Simulation summary

Compound & Symmetry & Case & Functional & Remark & Mean density of states in a window of roughly ±0.4 eV centred on E_F [states/eV per atom] & Spin polarization around the Fermi energy [%] & Total magnetic moment per cell [Bohr magnetons] & max. atomic spin moment m_s [Bohr magnetons] \\
\hline
VSnO2 & R-3m & In substituting for Sn, 1 in 7 & r²SCAN+rVV10 & doubtful: the run may have ended in a false, metastable or unconverged electronic or spin state & 0.373 & 75.96 & 13.69 & 1.637 \\